## CdGeNSb in #156
PBEsol results
second-order elastic constant C44: 8.88 GPa
Voigt-Reuss-Hill Poisson ratio ν_VRH: 0.350
longitudinal wave velocity of the polycrystalline aggregate: 3.866 km s⁻¹
S-wave velocity of the polycrystalline material: 1.859 km s⁻¹
ΘD (elastic): 220.9 K

## Hg4ZnSe5 in I-4m2
Stillinger-Weber (force field) results
second-order elastic constant C44: 22.68 GPa

## CoNiO₆Ti₂ in #146
MACE-MPA-0 (machine-learned potential) results
second-order elastic constant C44: 64.44 GPa

## Ag₃Na₅O₄ in #139
MACE-MPA-0 (machine-learned potential) results
second-order elastic constant C44: 16.69 GPa
Voigt-Reuss-Hill Poisson ratio ν_VRH: 0.242
longitudinal wave velocity of the polycrystalline aggregate: 4.264 km s⁻¹
S-wave velocity of the polycrystalline material: 2.488 km s⁻¹
ΘD (elastic): 320.2 K

## body-centered cubic sodium
PBEsol results
second-order elastic constant C44: 6.31 GPa
Voigt-Reuss-Hill Poisson ratio ν_VRH: 0.340
experiment: C44 4.2 GPa (bcc), Poisson's ratio 0.315

## Cd2SeTe in P3m1
PET-MAD-S 1.6+D3(BJ) (machine-learned potential) results
second-order elastic constant C44: 4.79 GPa
Voigt-Reuss-Hill Poisson ratio ν_VRH: 0.412
longitudinal wave velocity of the polycrystalline aggregate: 3.076 km s⁻¹
S-wave velocity of the polycrystalline material: 1.187 km s⁻¹
ΘD (elastic): 127.0 K

## GeHfNi in #216
PBE results
second-order elastic constant C44: 85.21 GPa

## LiScTa in #194
PET-OMat-S (machine-learned potential) results
second-order elastic constant C44: 23.28 GPa

## TaZr2P3 in I4/mmm
PET-OMat-S (machine-learned potential) results
second-order elastic constant C44: 42.71 GPa
Voigt-Reuss-Hill Poisson ratio ν_VRH: 0.294
longitudinal wave velocity of the polycrystalline aggregate: 5.810 km s⁻¹
S-wave velocity of the polycrystalline material: 3.137 km s⁻¹
ΘD (elastic): 400.3 K

## B₂CoMn in #119
PET-OMat-S (machine-learned potential) results
second-order elastic constant C44: 174.8 GPa

## IrNiRu₂ in #156
PET-OMat-S (machine-learned potential) results
second-order elastic constant C44: 99.43 GPa
Voigt-Reuss-Hill Poisson ratio ν_VRH: 0.293
longitudinal wave velocity of the polycrystalline aggregate: 5.639 km s⁻¹
S-wave velocity of the polycrystalline material: 3.053 km s⁻¹
ΘD (elastic): 427.4 K

## C₂SiTi in #115
SevenNet-0 (machine-learned potential) results
second-order elastic constant C44: 75.46 GPa